Calculated properties

With r²SCAN+rVV10, we obtain for a top Sn atom (originally bonded to 6 F) carrying 3 NH2 (the surface has 3 F fewer) on (001) SnF4 surface (lateral cell area of 1.65 nm²) a net Bader charge on the Sn atom of 2.59 e, a sum of the Bader charges of the ligands of -1.29 e, an outward displacement Δz of the tin atom of 0.27 Å, a minimum Sn-surface bond length of 2.12 Å and a number of unbroken bonds between the Sn atom and the surface of 1.